Computed values

DFT-LDA run on WSSe, two-dimensional (2D) nanosheet, bilayer, parallel stacking, S over W finished: calculated electronic band gap = 1.1 eV
HSE06@PBE run on BaMg2Bi2 (P-3m1) finished: calculated electronic band gap = 1.0 eV
GW (G₀W₀@PBE) run on BiTeF (P63mc, #186) (remark: doubtful: differences from other cells or methods may come from unequal k-meshes, smearings or other settings) finished: calculated electronic band gap = 1.7 eV
r2SCAN+D3(BJ) run on rock-salt SrS (Fm-3m) finished: calculated electronic band gap = 2.9 eV [experiment: band gap 4.1 eV (298 K)]
HSE06 hybrid DFT run on ordered SrTe0.25Se0.75 (Pm-3m, #221) finished: calculated electronic band gap = 2.9 eV
DFT (PBE) run on HfZrCN (P3m1, #156), m/n superlattice, m = 3, n = 3 finished: calculated electronic band gap = 0.0 eV
HSE06@PBE run on potassium tantalum niobium oxide K2TaNbO6 (Pmm2, #25), m/n superlattice, m = 2, n = 2 finished: calculated electronic band gap = 3.9 eV [experiment: KTa0.5Nb0.5O3 (alloy): band gap 3.6 eV]
DFT (PBE) run on Hf2Ti2CN (I-4m2, #119), m/n superlattice, m = 1, n = 1 finished: calculated electronic band gap = 0.0 eV
MS2 run on HfSTe, two-dimensional (2D) nanosheet, bilayer, 180° twist, Te on top of S finished: calculated electronic band gap = 0.0 eV
HSE06 hybrid DFT run on ordered In0.5Ga0.5Sb (P3m1, #156) finished: calculated electronic band gap = 0.0 eV [experiment: In0.5Ga0.5Sb (alloy, F-43m): band gap 0.34 eV]
r2SCAN meta-GGA run on Fe4NiPtB6 (Amm2), 1 + 1 superlattice finished: calculated electronic band gap = 0.0 eV
PBE+D3(BJ) run on CoO2, sheet, two layers, turned 180°, O over O finished: calculated electronic band gap = 0.0 eV
r2SCAN meta-GGA run on NbCrAlC (P63mc) finished: calculated electronic band gap = 0.0 eV
DFT (PBEsol) run on Ca2TeSe (P4/nmm), 2 + 2 superlattice finished: calculated electronic band gap = 1.5 eV
HSE06@PBE run on 4H-ZnS finished: calculated electronic band gap = 3.4 eV [experiment: band gap 3.85 eV (4H)]
DFT (PBE) run on NaBiTeSe (P3m1, #156), m/n superlattice, m = 3, n = 3 finished: calculated electronic band gap = 0.7 eV
DFT (PBE) run on CoAg (P-6m2) finished: calculated electronic band gap = 0.0 eV
HSE06@PBE run on Be2Br3Cl (Cm) finished: calculated electronic band gap = 6.7 eV
PBE+D3(BJ) run on SnSiO4 (F-43m) finished: calculated electronic band gap = 3.0 eV
HSEsol run on gallium telluride GaTe, two-dimensional (2D) nanosheet, 2L, θ = 180°, Te-over-hollow registry finished: calculated electronic band gap = 1.4 eV
DFT (PBEsol) run on indium gallium aluminum antimonide In2GaAlSb4 (P-4m2, #115) (remark: doubtful: the gap is so narrow that the bands may be crossed or inverted) finished: calculated electronic band gap = 0.1 eV